At the LAK on r2SCAN geometries level, an In atom (bonded to 4 O; to 5 O without the defect; 2.59 Å from the defect) at an O vacancy holding two H (charge +2; as one H on metal and a hydroxyl; the missing O was bonded to 2 In, 1 Ga and 1 Zn; nearest metals Zn at 2.0 Å, Ga at 2.1 Å, In at 2.6 Å, In at 2.7 Å and Ga at 3.3 Å) in a-InGaZnO4 at a low density of 4.75 g/cm³ (remark: such values missed their lab check, which had only other elements; a learned potential made the glass) shows a quadrupole coupling C_Q of ¹¹⁵In of 388 MHz.